DFT results

With DFT-LDA, we obtain for a neutral P-on-Al antisite (3-fold site) in Al2NP (space group R3m) (28-atom cell) (remark: doubtful) a net magnetic moment of the simulation cell (spin only) of 0.173 Bohr magnetons and a largest on-site spin moment of 0.035 Bohr magnetons.
With optB88-vdW, we obtain for substitutional germanium on the aluminum site (site 2 of 5) in yttrium aluminum nitride YAl₅N₆ (space group P3m1) (1-in-15 replacement) a net magnetic moment of the simulation cell (spin only) of 0.920 Bohr magnetons and a largest on-site spin moment of 0.191 Bohr magnetons.
With GGA-PBE, we obtain for a neutral beryllium-on-cobalt antisite in B2 BeCo (32-atom host supercell) (remark: doubtful) a net magnetic moment of the simulation cell (spin only) of 4.473 Bohr magnetons.
With r2SCAN+D3(BJ)-ATM, we obtain for substitutional antimony on the tin site in barium zirconium tin oxide Ba₂ZrSnO₆ (space group Fm3̄m) (1-in-4 replacement) (remark: doubtful) a net magnetic moment of the simulation cell (spin only) of 0.407 Bohr magnetons and a largest on-site spin moment of 0.072 Bohr magnetons.
With GGA-PBE, we obtain for a neutral germanium vacancy in CdGeNAs (space group P3m1) (36-atom host supercell) (remark: doubtful: the moment doesn't fit the electron count, so bands are partly filled on this k-mesh) a net magnetic moment of the simulation cell (spin only) of 1.25 Bohr magnetons and a largest on-site spin moment of 0.336 Bohr magnetons.
Calculations on a neutral In-on-Ag antisite in chalcopyrite AgInS2 (space group I-42d) (32-atom cell) with r2SCAN meta-GGA yield a net magnetic moment of the simulation cell (spin only) of 0.001 Bohr magnetons and a largest on-site spin moment of 0.000 Bohr magnetons.
Calculations on substitutional antimony on the germanium site (4-fold site) in magnesium gold titanium germanide MgAu₂TiGe₂ (space group R3m) (with 25% antimony) with GGA-PBEsol (remark: doubtful) yield a net magnetic moment of the simulation cell (spin only) of 0.461 Bohr magnetons and a largest on-site spin moment of 0.324 Bohr magnetons.
Calculations on a neutral N interstitial in wurtzite GaN (space group P63mc) (36-atom cell) with GGA-PBE yield a net magnetic moment of the simulation cell (spin only) of 1 Bohr magnetons and a largest on-site spin moment of 0.288 Bohr magnetons.